Calculated properties

formula; system; functional; remark; Arrhenius activation energy of the surface reaction starting from the adsorbed state at 250 °C [eV]; common logarithm of the forward reaction rate coefficient (per second, from the adsorbed state) at 250 °C; log10 of the fraction of impinging molecules that react at 250 °C
amorphous HfO2 film surface with an areal OH density of 6.7/nm²; "reaction [C8H17S]* + HfCp(NMe2)3 → NMe2* + [C8H17S]Hf(C5H5)(NMe2)2 (HfCp(NMe2)3 = (cyclopentadienyl)tris(dimethylamido)hafnium) at a full inhibitor layer of 1-octanethiol (bound by OctSH + OH* → C8H17S* + H2O; 4.2 per nm²), 1.19 nm² periodic slab, gas held at 10 Pa"; transition-state theory on HSE06-D3(BJ)//r2SCAN+rVV10; "not checked against measurements; from a constrained structure, not a true saddle; one patch of a glass that a learned potential made; with estimated vibrations"; 4.24; -32.7; -46.5